Simulation summary

[r2SCAN+U+rVV10 shifted to the HSE06 gap] CaMnIn2Cl6 (space group R-3): RI at 589 nm (polarization ⊥ c) = 2.02, RI at 589 nm (along c) = 2.01
[r2SCAN+rVV10 shifted to the HSE06 gap] K2Sc2SnSe6 (space group C2/m): refractive index at 589 nm normal to the ab plane = 2.49, refractive index along the b axis at 589 nm = 3.05, RI at 589 nm (along a) = 3.14
[r2SCAN+rVV10 shifted to the HSE06 gap] C13H10Br2N2O (space group P2_12_12): RI at 589 nm (along a) = 1.76, refractive index along the b axis at 589 nm = 2.07, RI at 589 nm (along c) = 1.78
[r2SCAN+U shifted to the HSE06 gap] NiTaO(PO4)2 (space group Pnma): RI at 589 nm (along a) = 1.81, refractive index along the b axis at 589 nm = 2.25, RI at 589 nm (along c) = 1.81
[r2SCAN+rVV10 shifted to the HSE06 gap] RbPr2CuS4 (space group Cmcm): RI at 589 nm (along a) = 2.58, refractive index along the b axis at 589 nm = 2.46, RI at 589 nm (along c) = 2.68
[r2SCAN+rVV10 shifted to the HSE06 gap] SnSbSe (space group R-3m): RI at 589 nm (polarization ⊥ c) = 4.98, RI at 589 nm (along c) = 4.05
[r2SCAN+U shifted to the HSE06 gap] TiTaMoO6 (space group P-31c): RI at 589 nm (polarization ⊥ c) = 2.66, RI at 589 nm (along c) = 2.48
[r2SCAN+rVV10 shifted to the HSE06 gap] Mg4Te3Se (space group R3m): RI at 589 nm (polarization ⊥ c) = 2.36, RI at 589 nm (along c) = 2.37
[r2SCAN+rVV10 shifted to the HSE06 gap] Cs2TlPaS4 (space group P2/m): n at 589 nm along the indicatrix axis 28° from the crystallographic c axis = 2.29, refractive index along the b axis at 589 nm = 2.46, refractive index for 589 nm light polarised at an angle of 11° to the a-axis = 2.62
[r2SCAN shifted to the HSE06 gap] RbInSiO4 (space group P31c): RI at 589 nm (polarization ⊥ c) = 1.64, RI at 589 nm (along c) = 1.60
[r2SCAN+U+rVV10 shifted to the HSE06 gap] Ni(BF4)2 (space group C2/c): refractive index at 589 nm nearly normal to the bc plane = 1.38, refractive index along the b axis at 589 nm = 1.40, n at 589 nm along the indicatrix axis 7° from the crystallographic c axis = 1.41
[r2SCAN+rVV10 shifted to the HSE06 gap] Mn2SCl2 (space group P-3m1): RI at 589 nm (polarization ⊥ c) = 2.17, RI at 589 nm (along c) = 2.10
[r2SCAN shifted to the HSE06 gap] TeO2 (space group P-1): refractive index for 589 nm light polarised at an angle of 25° to the a-axis = 2.05, real part of the refractive index at 589 nm with the electric field 25° off the b axis = 2.30, n at 589 nm along the indicatrix axis 54° from the crystallographic c axis = 2.34
[r2SCAN+U shifted to the HSE06 gap] Ba2Co(AsO4)2 (space group P-1): n at 589 nm along the indicatrix axis 41° from the crystallographic c axis = 1.73, refractive index for 589 nm light polarised at an angle of 35° to the a-axis = 1.76, n at 589 nm along the indicatrix axis 50° from the crystallographic c axis = 1.78
[r2SCAN+rVV10 shifted to the HSE06 gap] CdOH (space group C2/m): refractive index for 589 nm light polarised at an angle of 15° to the a-axis = 2.41, refractive index along the b axis at 589 nm = 2.42, n at 589 nm along the indicatrix axis 11° from the crystallographic c axis = 2.57
[r2SCAN+U shifted to the HSE06 gap] MnIn(BF4)2 (space group P-3m1): RI at 589 nm (polarization ⊥ c) = 1.53, RI at 589 nm (along c) = 0.99
[r2SCAN+U shifted to the HSE06 gap] Na2MgMn2O6 (space group C2/m): refractive index at 589 nm normal to the ab plane = 1.97, refractive index along the b axis at 589 nm = 2.24, RI at 589 nm (along a) = 2.24
[r2SCAN+rVV10 shifted to the HSE06 gap] C18H13Br2Cl (space group C2): refractive index for 589 nm light polarised at an angle of 17° to the a-axis = 1.85, refractive index along the b axis at 589 nm = 1.97, n at 589 nm along the indicatrix axis 39° from the crystallographic c axis = 1.99
[r2SCAN+rVV10 shifted to the HSE06 gap] C4H6O3 (space group P2_1/c): index of refraction at 589 nm almost perpendicular to the ab-plane = 1.52, refractive index for 589 nm light polarised at an angle of 3° to the a-axis = 1.64, refractive index along the b axis at 589 nm = 1.65
[r2SCAN shifted to the HSE06 gap] β-LaSc3(BO3)4 (space group R32): RI at 589 nm (polarization ⊥ c) = 1.85, RI at 589 nm (along c) = 1.82 [measured: LaSc3(BO3)4 (phase not stated): refractive index 1.8272 (single crystal, at 1000 nm, along y), refractive index 1.828 (single crystal, at 1000 nm, along z)]
[r2SCAN shifted to the HSE06 gap] K3Sm(BO3)2 (space group Pnma): RI at 589 nm (along a) = 1.66, refractive index along the b axis at 589 nm = 1.64, RI at 589 nm (along c) = 1.67
[r2SCAN+rVV10 shifted to the HSE06 gap] MgGe2Te3 (space group Immm): RI at 589 nm (along a) = 5.45, refractive index along the b axis at 589 nm = 2.79, RI at 589 nm (along c) = 6.71
[r2SCAN shifted to the HSE06 gap] SrZn(SeO4)2 (space group R-3): RI at 589 nm (polarization ⊥ c) = 1.84, RI at 589 nm (along c) = 1.79
[r2SCAN shifted to the HSE06 gap] Bi4O5F2 (space group P-1): refractive index for 589 nm light polarised at an angle of 34° to the a-axis = 2.13, n at 589 nm along the indicatrix axis 62° from the crystallographic c axis = 2.25, n at 589 nm along the indicatrix axis 28° from the crystallographic c axis = 2.31